Computed values

(100)-oriented Li2ZrO3 surface (space group Cmmm, orthorhombic), 10.5 Å thick film by HSE06 → average nearest-neighbor distance 1.984 angstrom, film thickness (nucleus to nucleus) 8.584 angstrom, shortest interatomic distance 1.818 angstrom
Hf2NbS3Te3 (space group P3m1, trigonal) by HSE12s → electronic DOS in a window of about ±0.4 eV centered on the Fermi energy 0.349 states/eV per atom
Ca4Cu (space group Pm-3m), Au substituting for Cu, 1 in 8 by r2SCAN+SOC → substitution energy -1.77 eV
K3ScH5F (space group P1) by PET-MAD-S 1.6 (machine-learned potential) (remark: doubtful: the cell and its end members may not have kept one structure) → energy relative to the composition-weighted average of K3ScF6 and K3ScH6 in their C2/m forms -4.082 meV per atom
WC-type TaN, Sc_Ta, on 1 of 18 sublattice sites by r2SCAN → unit-cell parameter a 2.943 angstrom, cell length c 2.878 angstrom, average nearest-neighbor distance at the 6-coordinate dopant site 2.266 angstrom, volume change per atom 0.261 %
La5Sn3Br (space group P6_3/mcm, hexagonal), V_La[0] (7-fold site), supercell size: 36 atoms by HSEsol → electronic DOS in a window of about ±0.4 eV centered on the Fermi energy 0.570 states/eV per atom
CaMgYZn, (110) film, t ≈ 10 Å, outermost Ca atoms replaced with Sc by PBEsol → work function φ 3.36 eV
orthorhombic Ba2In2O5, Pb_In (6-fold site), on 1 of 8 sublattice sites by r2SCAN → substitution energy 2.38 eV
(11-20)-oriented CdHgO2 surface (space group R-3m, rhombohedral), 3.5 Å thick film by r2SCAN → CBM depth below vacuum 4.20 eV
Na2MnH6 (space group Fm-3m, cubic) by LDA → calculated VBM–CBM gap 1.23 eV
PdAl2, (110) film, t ≈ 15 Å, outermost Al atoms replaced with Si by PBEsol → average nearest-neighbor distance 2.489 angstrom, thickness between the outermost atoms 12.29 angstrom, substituent–host nearest-neighbor distance in the film 2.416 angstrom
(110)-oriented Li2ZnSi surface (space group F-43m, cubic), 8.5 Å thick film by optPBE-vdW → work function φ 3.27 eV
Ta2TiC3 (space group Pmmm, orthorhombic), V_C[0] (site 1 of 4), supercell size: 48 atoms by PBEsol → electronic DOS in a window of about ±0.4 eV centered on the Fermi energy 0.305 states/eV per atom
Pd5Zn4Al (space group P4/mmm), (110) surface, 4.4 Å film by HSE06 (remark: doubtful) → work function φ 4.48 eV
NbSe2 (space group P6_3/mmc, hexagonal) by r2SCAN+rVV10+SOC → electronic DOS in a window of about ±0.4 eV centered on the Fermi energy 0.594 states/eV per atom
(010)-oriented Al2AsSb surface (space group R-3m, rhombohedral), 5.7 Å thick film by optB88-vdW → calculated VBM–CBM gap 0.00 eV
V2Ru2Ga (space group Cmcm) by r2SCAN → average volume per atom 13.4 Å³ per atom
Ra2TlTaO6 (space group Fm-3m), (110) surface, 12.0 Å film by HSE06 → E_vac − E_VBM 6.40 eV
KAgOsCl6 (space group P312), Se substituting for Cl, 1 in 18 by r2SCAN+rVV10 (remark: doubtful: it includes the strain energy of another functional's geometry) → substitution energy 1.34 eV
V5Se4 (space group I4/m, tetragonal), Si_V (12-fold site), 10% Si substitution by AM05 → electronic DOS in a window of about ±0.4 eV centered on the Fermi energy 0.651 states/eV per atom
(110)-oriented AuAg4 surface (space group I4/mmm, tetragonal), 8.1 Å thick film by LDA → work function φ 4.51 eV
MnBiSe2Br (space group Pnma, orthorhombic) by HSE06 (remark: not the ground state) → enthalpy of formation -0.81 eV atom⁻¹
(111)-oriented Ca6Sn2O surface (space group Fm-3m, cubic), 22.5 Å thick film by revTPSS (remark: doubtful: it includes the strain energy of another functional's geometry) → surface energy σ 0.91 J/m²
(001)-oriented Lu5Ir2 surface (space group C2/c, monoclinic), 3.5 Å thick film by r2SCAN → electronic DOS in a window of about ±0.2 eV centered on the Fermi energy 0.952 states/eV per atom
Mg2ZnO3 (space group P-3m1, trigonal), H_i[0], supercell size: 24 atoms by r2SCAN → largest host-atom relaxation distance 0.436 angstrom
Mg6Si2SO (space group C2/m, monoclinic) by r2SCAN (remark: doubtful: the gap is so narrow that the bands may be inverted) → effective mass of electrons 0.41 m0
Ca2Au3InGa4 (space group P-4m2, tetragonal), Tl_In, on 1 of 4 sublattice sites by HSE06 → electronic DOS in a window of about ±0.4 eV centered on the Fermi energy 0.323 states/eV per atom
SrSnO3 (space group Imma, orthorhombic), Rb_Sr, on 1 of 6 sublattice sites by HSE06 → calculated largest gap near EF 3.205 eV, calculated HOMO-LUMO gap 0.000 eV [observed: undoped SrSnO3 (perovskite, Pnma): optical gap 4.06 eV]
Rh8Sn (space group I4/mmm), (100) surface, 8.1 Å film by LDA (VWN) → calculated VBM–CBM gap 0.00 eV
Ni2CuIn (space group I-4m2), neutral Ni vacancy (site 2 of 2), 32-atom cell by PBEsol+DMFT → largest lasting magnetic moment of any d shell in the paramagnetic regime 0.168 μ_B, largest unscreened (instantaneous) d-shell local moment 0.979 μ_B
In3AlN4 (space group Pm) by r2SCAN → unit-cell parameter a 5.553 angstrom, cell length b 3.418 angstrom, cell length c 11.94 angstrom
TiAuCu2 (space group Fm-3m, cubic) by PBEsol → bulk modulus 172 GPa